Compound	Space group	Theory	Elastic stiffness c44 [GPa]	Isotropic Poisson ratio (VRH)	Aggregate compressional wave velocity V<sub>P</sub> [km/s]	Transverse acoustic velocity v<sub>T</sub> in polycrystalline form [km/s]	θ<sub>D</sub> from elastic constants [K]
Fe<sub>9</sub>Co<sub>2</sub>Pd	P4/mmm, no. 123	EAM (force field)	115.8	0.322	5.718	2.928	429.0